We ran HSE06 on r2SCAN geometries on a Zn atom (bonded to 4 O; 3.43 Å from the defect) at an O vacancy holding one H (charge +1; as H on metal; the missing O was bonded to 2 Ga and 1 Zn; nearest metals Zn at 2.2 Å, Ga at 2.2 Å, Ga at 2.4 Å, Zn at 2.8 Å and Ga at 3.2 Å) in amorphous InGaZnO4 (remark: such values missed their lab check; a learned potential made the glass) and found that its quadrupole coupling C_Q of ⁶⁷Zn is 20.4 MHz.